DFT results

r2SCAN gives tetragonal CrRuZn$_{2}$ (P4mm) a bulk elastic modulus of 147 GPa.
r2SCAN+rVV10 predicts that triclinic C$_{8}$H$_{20}$Cu$_{3}$N$_{2}$O$_{14}$P$_{4}$ (P$\bar{1}$) has a bulk elastic modulus of 35 GPa.
r2SCAN gives K3TcO2(CN)4 (P-1) a bulk elastic modulus of 21 GPa.
r2SCAN gives rhombohedral Ni$_{17}$S$_{18}$ (R$\bar{3}$m) a bulk elastic modulus of 108 GPa.
r2SCAN gives CoPt6In (P4/mmm) a bulk elastic modulus of 229 GPa.
r2SCAN+U predicts that tetragonal Mn$_{3}$Ta$_{2}$O$_{8}$ (I4$_{1}$/a) has a bulk elastic modulus of 137 GPa.
r2SCAN gives hexagonal MgHf$_{2}$Al$_{3}$ (P6$_{3}$/mmc) a bulk elastic modulus of 111 GPa.
r2SCAN gives cubic Eu$_{2}$FeH$_{6}$ (Fm$\bar{3}$m) a bulk elastic modulus of 60 GPa.
r2SCAN+rVV10 predicts that Se3S2 (Cc) has a bulk elastic modulus of 7 GPa.
r2SCAN gives tetragonal Sr$_{2}$MnPt$_{3}$Si$_{4}$ (P$\bar{4}$m2) a bulk elastic modulus of 111 GPa.
r2SCAN+U predicts that monoclinic RbCrP$_{2}$O$_{7}$ (P2$_{1}$/c) has a bulk elastic modulus of 67 GPa.
r2SCAN predicts that monoclinic CuGaMo$_{2}$O$_{8}$ (C2/c) has a bulk elastic modulus of 166 GPa.
r2SCAN+rVV10 gives orthorhombic Y$_{3}$Sb$_{2}$Te (Immm) a bulk elastic modulus of 67 GPa.
r2SCAN+rVV10 predicts that rhombohedral MgIn$_{2}$Se$_{2}$S$_{2}$ (R$\bar{3}$m) has a bulk elastic modulus of 35 GPa.
r2SCAN gives rhombohedral Mg$_{3}$SeO$_{6}$ (R$\bar{3}$) a bulk elastic modulus of 147 GPa.
r2SCAN+rVV10 gives C26H46Si2 (P-1) a bulk elastic modulus of 11 GPa.
r2SCAN+U predicts that WCoCa2O6 (C2/m) has a bulk elastic modulus of 154 GPa.
r2SCAN predicts that tetragonal Zr$_{5}$VSb$_{2}$ (I4/mcm) has a bulk elastic modulus of 105 GPa.
r2SCAN+rVV10 gives Rb3N2F9 (P321) a bulk elastic modulus of 8 GPa.
r2SCAN gives hexagonal CaNi$_{3}$ZnC (P6/mmm) a bulk elastic modulus of 137 GPa.
r2SCAN+rVV10 predicts that C11H11NO3 (P-1) has a bulk elastic modulus of 14 GPa.
r2SCAN predicts that monoclinic strontium aluminate (SrAl$_{2}$O$_{4}$) (C2) has a bulk elastic modulus of 85 GPa.
r2SCAN predicts that orthorhombic LuPdGa (Pnma) has a bulk elastic modulus of 112 GPa.
r2SCAN gives hexagonal LaAgSi (P6$_{3}$mc) a bulk elastic modulus of 80 GPa.